DFT results

We ran rev-vdW-DF2//r2SCAN+rVV10 on the reaction O-GeCl3* + Sb(SiMe3)3 → O-GeCl2(Sb(SiMe3)2)* + SiMe3Cl (ligand swap with a co-reactant; following O-H* + GeCl4 → O-GeCl3* + HCl; the grafted Ge is bonded to one O of the surface) on silanol-terminated SiO2(101) in the α-cristobalite structure, αOH = 4.9 OH/nm² (single silanols only) (1.63 nm² surface cell) (remark: not checked against measurements) and found that its activation energy from the adsorbed state is 0.46 eV, its apparent activation energy (TS relative to the separated reactants) is -0.29 eV, its barrier for the back reaction of the adsorbed products is 1.66 eV and its overall energy barrier including desorption (largest rise from any state to a later one) is 0.60 eV.